## Si, Ni_i–Ga_Si center, charge 0, spin 1/2, about Cs symmetry, nucleus: Ni with 5 Si at 2.31 to 2.36 Å and 1 Ga at 2.37 Å, part of the defect and with the most spin
HSE results
remark: transition-metal guests' couplings missed their lab check; much of the isotropic part may be the PAW potential's error; the orbital term is left out, and may be large
smallest-magnitude principal value of the ⁶¹Ni hyperfine tensor: 7.84 MHz
intermediate-magnitude principal value of the ⁶¹Ni hyperfine tensor: 8.93 MHz
principal component of A(⁶¹Ni) with the largest absolute value: 149 MHz
core spin-polarization part of the ⁶¹Ni Fermi contact interaction: 47.1 MHz